interface between two C11b MoSi<sub>2</sub>(110) slabs with an interlayer of 7.1 Cl atoms per nm², bottom-to-top order, close-packed directions parallel
functional: DFT (r2SCAN)
remark: this method missed its lab check; an idealized interface
W<sub>sep</sub>,min: 0.55 J m⁻²

Σ29 (423)[11-2] symmetric tilt grain boundary in bcc Mo
functional: RPBE
remark: not checked against measurements
work of separation, W<sub>sep</sub>: 3.88 J m⁻²

hcp Ru(0001)/28.1 O atoms per nm²/hcp Ru(0001) junction, bottom-to-top order, close-packed directions parallel
functional: DFT (r2SCAN)
remark: this method missed its lab check; an idealized interface; a small or negative work is unsure; a lower structure may exist
W<sub>sep</sub>,min: 0.07 J m⁻²

Σ43 (335)[1-10] symmetric tilt grain boundary in diamond-cubic Ge
functional: DFT (PBEsol)
remark: not checked against measurements; may depend on the cell's size
work of separation, W<sub>sep</sub>: 1.80 J m⁻²

Σ21 (111) twist grain boundary in diamond-cubic Si
functional: DFT (PBEsol)
remark: not checked against measurements; the cut leaves faces that lie above the crystal's plain ones
work of separation, W<sub>sep</sub>: 2.62 J m⁻²

the Σ3 (112)[1-10] symmetric tilt grain boundary in fcc Rh
functional: DFT (r2SCAN)
remark: not checked against measurements
work of separation, W<sub>sep</sub>: 4.25 J m⁻²

Σ43 (335)[1-10] symmetric tilt grain boundary in diamond-cubic C
functional: DFT (PBEsol)
remark: not checked against measurements
work of separation, W<sub>sep</sub>: 8.52 J m⁻²

junction of two bcc W(110) electrodes separated by O at 3.5 atoms per nm², bottom-to-top order, close-packed directions parallel
functional: DFT (PBEsol)
remark: the same calculation in r2SCAN missed its lab check; an idealized interface; the parted faces rebuild
W<sub>sep</sub>,min: 5.45 J m⁻²

the (221)[1-10] symmetric tilt grain boundary in β-Sn
functional: DFT (PBEsol)
remark: not checked against measurements; the work of separation may be too high; the boundary is a wide layer
work of separation, W<sub>sep</sub>: 1.00 J m⁻²

symmetric Σ51 (551) [1-10] tilt boundary in fcc copper
functional: DFT (r2SCAN)
remark: not checked against measurements
work of separation, W<sub>sep</sub>: 2.86 J m⁻²

[1-100](22-41) STGB of hcp Os
functional: DFT (r2SCAN)
remark: not checked against measurements
work of separation, W<sub>sep</sub>: 6.37 J m⁻²

the (10-16)[1-210] symmetric tilt grain boundary in hcp Re
functional: DFT (r2SCAN)
remark: not checked against measurements; may depend on the cell's size
work of separation, W<sub>sep</sub>: 5.13 J m⁻²